{"compound": "transition state of the gas-phase reaction Ru(cymene) + C6H5OH → RuH(OC6H5)(cymene)", "system": "triplet path; second reactant: a molecular model of a phenolic hydroxyl; surface modeled: an oxidised carbon mask, or a resist; cymene: p-cymene", "method": "ωB97X-D3(BJ)", "remark": "another of the model's groups binds in the highest saddle, which may lie too low", "total spin population on the atoms of the first reactant": 1.32}